Computed values

Q: What does HISS give for a Ga vacancy near the SiO2 interface on both polar faces of Al0.25Ga0.75N (5.8 Å into the Al0.25Ga0.75N from interface 1, the metal face, (0001), of Al0.25Ga0.75N against SiO2, at a site bonded to 4 N) (remark: one site in one model; the defect moves or rebonds away from this site; not converged with the cell's size; a broken-symmetry spin state; the same calculation in HSE06 missed its lab check)?
A: The (+2/0) charge transition level above the VBM of Al0.25Ga0.75N is 1.12 eV.

Q: What does HISS give for an Al vacancy near the interface of Si3N4 deposited on the polar faces of Al0.25Ga0.75N (1.4 Å into the Al0.25Ga0.75N from interface 2, the N face, (000-1), of Al0.25Ga0.75N against Si3N4, at a site bonded to 4 N) (remark: one site in one model; a metastable level in HSE06; includes a wider rearrangement of the stack; a broken-symmetry spin state; the same calculation in HSE06 missed its lab check)?
A: The (+1/0) charge transition level above the VBM of Al0.25Ga0.75N is 2.46 eV and the (0/-1) charge transition level above the VBM of Al0.25Ga0.75N is 2.30 eV.